Computed values

When MgHg2STe2 (space group Cm, monoclinic) is calculated with PBE0, the calculated band-gap energy is 1.11 eV.